OFR2 gives Sc3Ag2Cu in P-3m1 (remark: doubtful: it includes the strain energy of another functional's geometry) an energy of formation of -0.25 eV per atom.
optB88-vdW predicts that SiSSe in Ima2, #46 has an energy of formation of -0.56 eV per atom.
DFT-PBEsol gives AgPS3 in Immm (remark: doubtful: it relaxed to a cell whose proportions differ from the given one's by over 8%; without LO-TO splitting) a top optical phonon of 614 cm⁻¹.
DFT-PBEsol predicts that V$_3$Rh$_3$Co$_2$ in Immm, #71 (at 12 GPa) has a lattice constant a of 3.521 Å, a lattice constant b of 3.643 Å, a lattice constant c of 14.78 Å, a density of 10.15 g/cm³, a mean distance to the nearest neighbour of 2.464 Å and a shortest distance from Co to its first shell of neighbours of 2.405 Å.
DFT-HSE06 gives Sn$_2$ZrS$_3$Te$_3$ in P3m1, #156 (+1.6% uniaxial strain along [11-20]) a calculated band gap of 0.00 eV.
r²SCAN+rVV10 predicts that WSn$_2$S$_5$Se in P3m1, #156 has a density of states within about 0.2 eV of the Fermi level of 0.158 states/eV per atom.
DFT-PBEsol predicts that BaIrGeO$_6$ in P312, #149 (-1% biaxial strain in the (0001) plane) has a net moment of 0.23 μB per atom.
SevenNet-0 (machine-learned potential) predicts that Na4KI5 in R-3m has a lowest optical phonon at the zone centre (negative if imaginary) of 25.86 cm⁻¹.
AM05 predicts that Nb2Co3Al3 in P4mm (+2.25% uniaxial strain along [110]) has a calculated band gap of 0.00 eV.
HISS gives SrYFe$_2$O$_5$ in P4/mmm, #123 a largest spin moment on one atom of 3.983 μB.
DFT-r2SCAN predicts that Y4SnSbS2 in P2/m (-0.8% biaxial strain parallel to (010)) has a density of states within about 0.2 eV of the Fermi level of 0.281 states/eV per atom, an energy relative to the unstrained cell of 1.336 meV/atom and a mean in-plane stress, positive in tension of -1.103 GPa.
rMS-RPBEl predicts that WSb$_4$ in C2/c, #15 has a volume of 26.6 Å³ per atom.